Compound, Space group, Case, Theory, Remark, Result
solid Mo(C11H19N2)4 (C11H19N2 has SMILES CC(C)(C)c1cc(C(C)(C)C)[n-]n1), -, "molecular crystal, space group C2/c, 2 formula units per primitive cell", rev-vdW-DF2, -, dens. 1.192 g/cm3; unique-axis lattice constant 11.409 Å
solid Sc(C5HMe4)3 (C5HMe4 has SMILES Cc1c(C)c(C)[cH-]c1C), -, "molecular crystal, space group R-3, 2 formula units per primitive cell, hypothetical packing copied from the Lu analogue", rev-vdW-DF2, -, dens. 1.230 g/cm3; lattice constant a 15.149 Å; lattice constant c 16.646 Å; lowest optical phonon frequency ω_opt(Γ) 43 cm^-1
wurtzite GaN with Be on 4.17% of the cation sites and Si on 4.17% of the cation sites, -, "stress-free, one quasi-random Ga44Be2Si2N48 cell", r2SCAN+rVV10, -, crystallographic density 5.970 g/cm3; effective frequency of polar phonons polarized perpendicular to c 562 cm^-1; effective polar phonon frequency along c 539 cm^-1
wz-ZnS with a cation-site Mg concentration of 16.7%, -, "stress-free, one quasi-random Zn40Mg8S48 cell", r2SCAN+rVV10, -, crystallographic density 3.785 g/cm3; effective frequency of polar phonons polarized perpendicular to c 291 cm^-1; effective polar phonon frequency along c 286 cm^-1
copper dialuminide, "I4/mcm, tetragonal", "randomly distributed substitutional Ir on Cu sites, 11.9 per 100 lattice sites, or 36% of the Cu sites", DFT (PBEsol), -, volumetric mass density 6.05 g/cm3; (V − V_perfect)/V_perfect at equal number of lattice sites (uncertainty ≥ 0.5 pp) 3.2 %
nickel monosilicide, "Pnma, orthorhombic", "randomly distributed substitutional Zn on Si sites, 6.2 per 100 lattice sites, or 12% of the Si sites", DFT (PBEsol), "a cell changed shape, which a film might not allow", volumetric mass density 6.39 g/cm3; (V − V_perfect)/V_perfect at equal number of lattice sites (uncertainty ≥ 0.5 pp) 0.4 %
aluminum, "Fm-3m, cubic", "randomly distributed substitutional Hf on Al sites, 2.9 per 100 lattice sites", DFT (PBEsol), -, volumetric mass density 3.18 g/cm3; (V − V_perfect)/V_perfect at equal number of lattice sites (uncertainty ≥ 0.5 pp) 0.9 %
Al3Ti, I4/mmm, "randomly placed interstitial C atoms, D022 structure, 6.2 per 100 lattice sites", DFT (PBEsol), -, volumetric mass density 3.43 g/cm3; (V − V_perfect)/V_perfect at equal number of lattice sites (uncertainty ≥ 0.5 pp) 2.4 %